Calculated properties

When solid Fe(C14H14O2) (C14H14O2 has SMILES c1cc2[c-](c1)COCc1ccc[c-]1COC2) (molecular solid, P21/c, 8 f.u. per primitive cell) is calculated with r²SCAN+rVV10//rev-vdW-DF2 (remark: the same calculation in rev-vdW-DF2 missed its lab check on differences between like compounds), the static energy of sublimation ΔE_sub, phonons and molecular vibrations excluded is 118.3 kJ/mol and the sublimation enthalpy at 298 K from the static energy with a −2RT correction is 113.4 kJ/mol.